Calculated properties

Q: What does HSE06 on r2SCAN geometries give for an O atom (bonded to 2 Ga and 1 Zn; 2.94 Å from the defect) at an O vacancy (charge 0; the missing O was bonded to 3 Ga; nearest metals Ga at 1.5 Å, Ga at 1.7 Å, Ga at 2.6 Å, Ga at 3.4 Å and Zn at 3.4 Å) in amorphous In-Ga-Zn-O (In:Ga:Zn = 1:2:1) (remark: such values missed their lab check; a learned potential made the glass)?
A: The C_Q (e²qQ/h) of ¹⁷O is 5.92 MHz.

Q: What does ωB97M-V/SMD//B3LYP-D4 give for the first transition state in the aqueous cleavage of the Si-H bond of SiH(SiH3)2-H (a cluster model of silicon) by water (helped by ethylenediamine) (3 further explicit waters, etchant at 1 mol/L, associative path; at this point: Si-O forms)?
A: The Wiberg index of the scissile Si–H bond to the leaving group is 0.93, the IAO charge on the central Si atom is 0.30 e, the leaving H atom charge (IAO) is -0.14 e and the WBI of the forming Si–O bond is 0.20.

Q: What does PBE0-D3(BJ) give for the gas-phase reaction MgCl(OMe) → MgCl + OMe (remark: not checked against measurements)?
A: The ΔH_diss(298 K) of the bond is 361.3 kJ mol⁻¹ and the reaction entropy at 298 K and 1 bar is 151 J/(mol K).

Q: What does harmonic transition-state theory on optB88-vdW//rev-vdW-DF2 give for the reaction Al(CH3CH(CH2)CH3)(MeCp)* → Al(MeCp)* + CH3CH(CH2)CH3* on Al/Sc-terminated Al3Sc(111) (remark: the same calculation in rev-vdW-DF2 missed its lab check on barriers)?
A: The log10(kf/s⁻¹) at 200 °C is 4.5, the log10(kf/s⁻¹) at 300 °C is 5.9, the log10(kf/s⁻¹) at 400 °C is 6.9 and the log10 of the reverse rate constant in s⁻¹ at 300 °C, per site at unit coverages is 5.5.